First-principles data

- MgCd$_{4}$STe$_{4}$ [I$\bar{4}$m2], fixed MgHg$_{4}$STe$_{4}$ cell: HSE06 calculated smallest direct gap 1.810 eV
- Nb$_{6}$Mo$_{5}$Ni [Immm]: r²SCAN volume 16.3 Å³ per atom
- Ir2Rh4Al3Cd3 [Pmmm]: HSE06 formation energy -0.74 eV per atom
- FeAlSe$_{3}$ [Cmc2$_{1}$]: PBEsol formation energy -0.43 eV per atom
- VSn$_{3}$S$_{3}$Se$_{5}$ [Pm]: LDA magnetic moment 0.03 μB per atom
- Li2HgSiS2Se2 [Aem2]: r²SCAN formation energy -0.91 eV per atom
- Pb$_{4}$H$_{6}$Cl$_{10}$Si$_{4}$ [P$\bar{1}$], at 3 GPa: HISS calculated smallest direct gap 2.701 eV
- hexagonal indium nitride: PBE0 calculated smallest direct gap 1.230 eV; vs lab value: band gap 0.7 eV (approximate)